Simulation summary

Au2CrO2 (P-3m1, #164), under biaxial strain of -1% in the (0001) plane; r2SCAN (remark: without LO-TO splitting); top zone-centre optical mode 581 1/cm
LaScF6 (Fm-3m, #225); SevenNet-l3i5 (machine-learned potential) (remark: without LO-TO splitting); top zone-centre optical mode 597 1/cm